Simulation summary

## GaAs, substitutional palladium impurity at the gallium site (Pd_{Ga}), ground-state configuration in each charge state
HSE results
remark: the spin is unsure
relaxation volume of the defect with charge -1, electron chemical potential at the VBM: -0.1 Å3
relaxation volume of the defect with charge -1, electron chemical potential at the CBM: -18.8 Å3
(dE_f/dε_∥)_min over orientations, (001) biaxial strain, tension positive, q = -1, EF = E_VBM: -38 meV/%
max. slope of formation energy vs. (001) biaxial tensile strain across orientational variants of the defect, q = -1, EF = VBM: 19 meV/%
strain derivative of the defect formation energy for uniaxial stress along [110] (tensile strain positive), charge state -1, EF at the VBM, minimum over defect orientations: -59 meV/%
max ∂E_form/∂ε for [110] uniaxial stress, tension positive, maximum taken over orientations, charge state q = -1, εF = VBM: 22 meV/%

## corundum (Al₂O₃), substitutional fluorine impurity at the oxygen site paired with a substitutional hafnium impurity at the aluminum site (F_{O}–Hf_{Al}), ground-state configuration in each charge state
DD-r2SCAN results
remark: not checked against measurements
relaxation volume of the defect with charge -1, electron chemical potential at the VBM: 14.9 Å3
relaxation volume of the defect with charge -1, electron chemical potential at the CBM: 6.8 Å3

## 4H-SiC, substitutional vanadium impurity at the silicon site paired with a silicon vacancy, ground-state configuration in each charge state
r²SCAN results
remark: the spin is unsure; not checked against measurements
relaxation volume of the defect with charge -3, electron chemical potential at the VBM: 6.8 Å3
relaxation volume of the defect with charge -3, electron chemical potential at the CBM: 5.7 Å3
∂E^f/∂ε_biax, (001) plane, tensile ε > 0, q = -3, EF = VBM: -160 meV/%
strain derivative of the defect formation energy for uniaxial stress along [100] (tensile strain positive), charge state -3, EF at the VBM, minimum over defect orientations: -90 meV/%
max ∂E_form/∂ε for [100] uniaxial stress, tension positive, maximum taken over orientations, charge state q = -3, εF = VBM: -48 meV/%

## monoclinic HfO₂ [P2₁/c, #14], substitutional scandium impurity at the hafnium site paired with an oxygen vacancy (Sc_{Hf}–V_{O}), ground-state configuration in each charge state
r²SCAN results
remark: not checked against measurements
relaxation volume of the defect with charge +1, electron chemical potential at the VBM: -0.9 Å3
relaxation volume of the defect with charge +1, electron chemical potential at the CBM: -0.1 Å3
∂E^f/∂ε_biax, (001) plane, tensile ε > 0, q = +1, EF = VBM: 23 meV/%
strain coefficient of the formation energy for uniaxial stress along [100], tension positive, charge state q = +1, EF = VBM: 17 meV/%